Task: estimate the DFT-PBEsol result for a (110) film of ZnSe (about 8 Å thick).
Answer: EA 3.80 eV

Q: What does RPBE give for InPb (space group R-3m)?
A: The computed VBM–CBM gap is 0.00 eV.
In the lab, InPb (phase not stated) shows a band gap of 0 eV (a metal, no gap).

Q: What does optB86b-vdW give for a thin (001)-oriented layer of In (about 7 Å thick) (remark: doubtful)?
A: The mean density of states in a window of roughly ±0.2 eV centred on EF is 0.355 states/eV per atom.

Q: What does PET-OMat-S (machine-learned potential) give for In4NPAs2 (space group Cm)?
A: The frequency of the lowest Γ-point optical mode (negative values denote imaginary frequencies) is 39.57 cm⁻¹.

Task: estimate the PET-OMat-S (machine-learned potential) result for NiFe3Si2 (space group Amm2, no. 38).
Answer: bulk modulus B 170 GPa

Q: What does MACE-MPA-0 (machine-learned potential) give for TiBr3Cl (space group C2, no. 5) (remark: doubtful: it includes the strain energy of another functional's geometry)?
A: The E_form is -1.43 eV/atom.

Q: What does DFT-PBEsol give for Nb substituting for Mo (site 3 of 4) in Mo7RuN8 (space group P-3m1) (4.76% Nb)?
A: The mean density of states in a window of roughly ±0.4 eV centred on EF is 0.484 states/eV per atom.

Task: estimate the DFT (LDA) result for NiZrSi2 (space group Pmn21, no. 31).
Answer: volume 13.7 Å³ per atom